Q: What does r2SCAN on HSE06 geometries give for S on N's site in wurtzite AlN (P63mc) (charge 0, spin 1/2, about Cs symmetry, nucleus: N with 4 Al at 1.86 to 1.90 Å, 1.88 Å from the atom with the most spin, mean of 2 alike) (remark: in a test radical the isotropic part was over 25% off the all-electron value)?
A: The ¹⁴N isotropic hyperfine coupling constant is 38.3 MHz and the nitrogen-14 anisotropic hyperfine parameter (A∥ − a)/2 is 2.21 MHz.

Task: estimate the r2SCAN on HSE06 geometries result for a pair made of substitutional W on the Hf site and substitutional La on the Zr site in ordered Hf0.5Zr0.5O2 (Pc) (polar orthorhombic phase, Hf and Zr in alternate (001) planes, charge -2, spin 3/2, about C1 symmetry, nucleus: Zr with 7 O at 2.05 to 2.22 Å, 3.48 Å from the atom with the most spin) (remark: not checked against measurements).
Answer: quadrupole interaction constant eQV_zz/h for zirconium-91 30.1 MHz

Task: estimate the r2SCAN result for an O atom (bonded to 3 Ga at 1.85 to 1.98 Å) in a-Ga-Zn-O (cation ratio Ga:Zn = 5:1) (quenched sample no. 4, free of defects) (remark: such values missed their lab check; a learned potential made the glass).
Answer: ¹⁷O quadrupolar coupling constant C_Q 6.12 MHz and asymmetry ηQ of the quadrupole coupling tensor 0.44

Q: What does r2SCAN+rVV10 give for the reaction PCl3(g) → PCl2* + Cl* (dissociative adsorption; PCl2 goes to the Si adatom and Cl to the Si rest atom) at an adatom and the nearest rest atom (bare Si and bare Si) on adatom-reconstructed clean Si(111)-2×2 (cell cross-section 1.54 nm² parallel to the surface)?
A: The new P-Si bond length in the product is 2.31 Å and the new Cl-Si bond length in the product is 2.09 Å.